formula & system & method & remark & quadrupole coupling C_Q of ¹⁷O [MHz] \\
\hline
glassy InGaZnO$_{4}$ & O atom (bonded to 2 In and 1 Zn at 2.01 to 2.06 Å), sample 7, generated by quenching, no defect introduced & HSE06 on r2SCAN geometries & such values missed their lab check; a learned potential made the glass & 3.35 \\